Calculated properties

Calculations on Ge3TeSe2 (P-3m1) (temperature: 300) with Boltzmann equation in r2SCAN+rVV10 yield a mean width of the phonons, as a share of their frequency, in r2SCAN with dispersion forces at 300 K of 1.8 % and a share of the lattice thermal conductivity that is tunnelling between modes at 300 K by the Boltzmann equation in r2SCAN of 2.97 %.